Calculated properties

| crystal | symmetry | method | result |
|---|---|---|---|
| BaSr₂Zn₃ | P4/mmm | r²SCAN | abs. cross section per particle volume (small sphere in water, 400–700 nm) 39 μm²/μm³; abs. cross section per particle volume (small sphere in water, 700–1350 nm) 6.8 μm²/μm³ |
| KSrFeAmO₆ | F-43m | r2SCAN+U | density of states effective mass for electrons 5.7 m₀; Nc at room temperature 3.4e+20 cm^-3; E(next same-spin CB) − E(lowest CB) 0.60 eV; opposite-spin CB edge relative to the overall CB minimum 1.56 eV; hole effective mass 5.1 m₀; DOS effective mass m*_DOS (holes) 9.3 m₀ |
| C₁₄H₈CuF₄N₄O₄ | P-1 | r2SCAN+rVV10 | conduction-band effective mass 17.00 m₀ |
| ordered Ba₀.₂₅Sr₀.₇₅MnO₃ | P-6m2 | HSE | calculated minimum direct band gap 3.48 eV |